formula & space group & system & method & result \\
\hline
In₂STe₂ & Cm & Si substituting for In (next to 1 S and 3 Te), 1 in 12 & PBE & density of states N(E) averaged over approximately E_F ± 0.4 eV 0.169 states/eV per atom \\
W3Ge2Si4 & I4/mmm & neutral Si vacancy (next to 4 Ge, 1 Si and 5 W), 36-atom cell & PBEsol & density of states N(E) averaged over approximately E_F ± 0.4 eV 0.293 states/eV per atom \\
Fe₃Mn₃Si₂ & R3m & Al substituting for Si (next to 6 Fe and 2 Mn), 1 in 8 & r2SCAN & density of states N(E) averaged over approximately E_F ± 0.4 eV 0.898 states/eV per atom; electron spin polarization in an energy window around E_F -13.85 %; total magnetization of the cell 52.2 μB; highest spin magnetic moment among all atomic sites 2.671 μB \\
C₆GeSi₃ & Cm & Ga substituting for Si (site 3 of 3), 8.33% Ga & vdW-DF2 & density of states N(E) averaged over approximately E_F ± 0.4 eV 0.144 states/eV per atom \\